Computed values

Q: What does r2SCAN on r2SCAN+rVV10 geometries give for a free-standing Hf₀.₅Zr₀.₅O₂ slab (parent phase: monoclinic P21/c, orientation: (1̄11), cation layers: 6) (Hf and Zr in alternate planes, bare, doped with 1 Ge for Hf per 44 Å² cell, dopants in the outermost cation layer) (remark: not checked against measurements)?
A: The Ge solution energy with rutile GeO₂ as reactant and monoclinic HfO₂ as product is 0.532 eV per Ge and the change in E_vac(dopant side) − E_vac(far side) due to doping is -0.20 eV.

Task: estimate the LDA on r2SCAN+rVV10 geometries result for a free-standing ZrO₂ slab (parent phase: monoclinic P21/c, orientation: (1̄11), cation layers: 6) (bare, doped with 1 Ge for Zr per 44 Å² cell, dopants in the middle layers) (remark: not checked against measurements).
Answer: Ge solution energy with rutile GeO₂ as reactant and monoclinic ZrO₂ as product 1.077 eV per Ge and abs. change in face-to-face E_vac offset (doped vs. undoped) 0.00 eV